Simulation summary

PbGe8Si3 (space group P3m1), applied [1-100]–[11-20] shear of +2.25%; vdW-DF; energy difference ΔE with respect to the unstrained lattice 1.297 meV per atom; stress in shear 0.718 GPa
CaCu2Sn (space group R-3m); r²SCAN; formation energy per atom -0.3 eV/atom
GaAlB2P4 (space group Pm), -1.6% biaxial strain parallel to (100); MACE-MPA-0 (machine-learned potential); atomic volume 16 Å^3/atom
TlSeO3F (space group P21/m); r²SCAN; D_calc 5.981 g/cm3; average nearest-neighbor distance ⟨d_NN⟩ 1.875 Å; unit-cell parameter a 4.448 Å; b lattice parameter 7.077 Å; lattice parameter c 6.273 Å; cell angle beta (conventional cell) 99.86 °
BiInSe3 (space group R3m); PET-OMAD-S+D3(BJ) (machine-learned potential); formation energy per atom -0.4 eV/atom
HRhS2 (space group Pmn21), -1% biaxial strain parallel to (010); PET-OMAD-S+D3(BJ) (machine-learned potential) (remark: without LO-TO splitting); maximum zone-center phonon frequency (no LO-TO splitting) 2454 cm⁻¹
NbPt3 (space group Pm-3m), -0.5% biaxial strain parallel to (001); GGA-PBEsol (remark: without LO-TO splitting); maximum zone-center phonon frequency (no LO-TO splitting) 172 cm⁻¹
HfNbSn (space group I4mm); PET-OMat-S (machine-learned potential); G_H 63.11 GPa; VRH-averaged elastic modulus E 162.6 GPa; c11 178.8 GPa; c12 131.1 GPa; c13 73.90 GPa; c33 236.9 GPa